Na2PdCl6 (sodium hexachloropalladate) (#148), nanosheet, 4 layers thick | HSE06+D3 (remark: doubtful: the cell may not be fully relaxed) | computed minimum vertical band gap 2.983 eV
CrRh2Te4(110) slab (#12), 3.8-Å-thick slab | r²SCAN (remark: doubtful) | γ_surf 0.6 J/m2
Nb5Mo4Ru (#123) | HISS | computed electronic band gap 0.0 eV
RhPtGa4 (#123), substitutional Pb impurity at the Ga site (PbGa), 1-in-16 replacement | OFR2 | electronic density of states near the Fermi level (within about 0.4 eV) 0.453 states/eV per atom
BaGa4O7 (#31) | DFT-LDA (remark: doubtful: it includes the strain energy of another functional's geometry) | ΔH_f -2.4 eV/atom
GeTe (germanium monotelluride) (#166) | rVV10 | electronic density of states near the Fermi level (within about 0.4 eV) 0.107 states/eV per atom
NaSr4B3N6 (Im-3m) | WC (remark: doubtful: it includes the strain energy of another functional's geometry) | ΔH_f -1.1 eV/atom
Ge5Si3 (#115), neutral Si antisite on the Ge site (SiGe) (site 1 of 3), 32-site supercell | BEEF-vdW | computed largest gap near E_F 0.553 eV | computed HOMO-LUMO gap 0.553 eV
Sc6P3As2Sb (P-1), Hf substituting for Sc (next to 2 As, 3 P and 1 Sb), 1 in 18 | GGA-PBEsol | electronic density of states near the Fermi level (within about 0.4 eV) 0.192 states/eV per atom
MgAg2InF7 (Imma), Al substituting for In, 1 in 4 | r²SCAN+D3(BJ)-ATM | substitution energy E_sub -4.3 eV
AlPSiS (#156), nanosheet, 3 layers thick | r²SCAN+D3(BJ) | energy of cleavage 0.3 J/m2
Mg2Lu Laves phase(10-10) slab, 15.4-Å-thick slab | PET-OMAD-S (machine-learned potential) | γ_surf 1.0 J/m2
MoSi (P4/nmm), neutral Si-on-Mo antisite, 32-atom cell | DFT-LDA | electronic density of states near the Fermi level (within about 0.4 eV) 0.374 states/eV per atom
ZrAuCu4 (F-43m), neutral Cu vacancy, 24-atom cell, from the pure elements | HSE (remark: doubtful: it includes the strain energy of another functional's geometry) | ΔE_f 0.8 eV
Mg2CdHgTe4(11-20) slab (#156), 11.4-Å-thick slab | HISS | ionization potential (IP) 6.0 eV
CsLiHgSe2 (I-4m2), Zn substituting for Li, 1 in 5 | MACE-MPA-0 (machine-learned potential) | substitution energy E_sub 1.4 eV